DFT results

With r2SCAN, we obtain for CaPt3Al6 in P21/m a ratio of absorption cross-section to particle volume for a small sphere suspended in water at wavelengths of 400 to 700 nm of 21 μm²/μm³ and a ratio of absorption cross-section to particle volume for a small sphere suspended in water at wavelengths of 700 to 1350 nm of 6.4 μm²/μm³.
Calculations on AsI₃F₆ in P1̄, no. 2 with r2SCAN+rVV10 yield a G-modulus of 6.3 GPa, a Young's modulus (Y) of 16.5 GPa, a Poisson's ratio of 0.30, a mass density of 4.27 g/cm^3, a bulk modulus of elasticity of 12.2 GPa and a universal anisotropy index (5G_V/GR + KV/KR − 6) of 3.3.